According to r2SCAN+rVV10, mono(dimethylamino)silane on bare NiO(100) (coverage 0.73 per nm², intact) (remark: no Hubbard U) has a net Bader charge on the adsorbate of 0.34 e, a vacuum level shift on adsorption of -0.16 eV and a magnitude of the adsorbate's Hirshfeld spin moment of 0.04 μB.